{"formula": "Ba2Cu2NiO2Se2", "sg": "I4/mmm", "xc": "MS1", "remark": "doubtful: it includes the strain energy of another functional's geometry", "formation energy per atom [eV/atom]": -1.3}
{"formula": "NaTi2O4", "sg": "Pnma", "xc": "PBEsol", "formation energy per atom [eV/atom]": -2.9}
{"formula": "TiWCo3", "sg": "Cc", "xc": "GAM", "remark": "doubtful: it includes the strain energy of another functional's geometry", "formation energy per atom [eV/atom]": 0.2}
{"formula": "CoGa2", "sg": "P4/mmm", "xc": "RPA@PBEsol", "remark": "doubtful: it includes the strain energy of another functional's geometry", "formation energy per atom [eV/atom]": -0.2}
{"formula": "Co3Pt2Si5", "sg": "P4/mmm", "xc": "PET-OMat-S (machine-learned potential)", "formation energy per atom [eV/atom]": -0.3}
{"formula": "Hg2PbSiP4", "sg": "I-4", "xc": "MS2", "remark": "doubtful: it includes the strain energy of another functional's geometry", "formation energy per atom [eV/atom]": 0.1}
{"formula": "Li9NTe3", "sg": "Pm-3m", "xc": "MACE-MPA-0+D3(BJ) (machine-learned potential)", "formation energy per atom [eV/atom]": -0.9}
{"formula": "POBr3", "sg": "Aem2", "xc": "rev-vdW-DF2", "formation energy per atom [eV/atom]": -0.9, "expt.": "POBr3 (Pnma): formation enthalpy -458.6 kJ/mol (298.15 K)"}
{"formula": "Ti2V2CN3", "sg": "Cmmm", "xc": "PET-OMat-S (machine-learned potential)", "formation energy per atom [eV/atom]": -1.2}
{"formula": "orthorhombic SnPd", "xc": "PET-OMat-S (machine-learned potential)", "formation energy per atom [eV/atom]": -0.5}
{"formula": "ordered Ba0.5Sr0.5AuSBr", "sg": "P4mm", "xc": "SCAN", "remark": "doubtful: it includes the strain energy of another functional's geometry", "formation energy per atom [eV/atom]": -1.3}
{"formula": "Ba2SrPbTe4", "sg": "P2/m", "xc": "r2SCAN", "formation energy per atom [eV/atom]": -1.7}
{"formula": "CsLiCdSe2", "sg": "Cm", "xc": "vdW-DF3-opt2", "remark": "doubtful: it includes the strain energy of another functional's geometry", "formation energy per atom [eV/atom]": -1.1}
{"formula": "Nb3ZnIn2", "sg": "P4/mmm", "xc": "HSE06", "remark": "doubtful: it includes the strain energy of another functional's geometry", "formation energy per atom [eV/atom]": 0.0}
{"formula": "Pb2CN2Cl2", "sg": "C2/m", "xc": "PBEsol", "formation energy per atom [eV/atom]": -0.5}
{"formula": "Cu2Te", "sg": "C2/m", "xc": "r²SCAN+D3(BJ)", "formation energy per atom [eV/atom]": 0.0, "expt.": "Cu2Te (phase not stated): formation enthalpy -0.145 eV/atom (298 K)"}
{"formula": "TaRuCoGa", "sg": "P-42m", "xc": "HSE06", "remark": "doubtful: it includes the strain energy of another functional's geometry", "formation energy per atom [eV/atom]": -0.6}
{"formula": "ordered NaCdAs0.5P0.5", "sg": "P-4m2", "xc": "HSE06", "remark": "doubtful: it includes the strain energy of another functional's geometry", "formation energy per atom [eV/atom]": -0.4}
{"formula": "Ti2PtSe6", "sg": "C2/m", "xc": "HSE06+D3(BJ)", "formation energy per atom [eV/atom]": -1.0}
{"formula": "IrCuZnGa", "sg": "I-4m2", "xc": "PET-OMat-S (machine-learned potential)", "formation energy per atom [eV/atom]": -0.2}
{"formula": "RbMg4Sb3", "sg": "P4/mmm", "xc": "HSE06", "formation energy per atom [eV/atom]": -0.6}
{"formula": "HfZrPtS6", "sg": "Cm", "xc": "r2SCAN", "remark": "doubtful: it includes the strain energy of another functional's geometry", "formation energy per atom [eV/atom]": -1.3}
{"formula": "TiVB2", "sg": "Amm2", "xc": "r2SCAN", "formation energy per atom [eV/atom]": -0.9}
{"formula": "Sc2Te3", "sg": "Fddd", "xc": "LDA", "remark": "doubtful: it includes the strain energy of another functional's geometry", "formation energy per atom [eV/atom]": -1.3}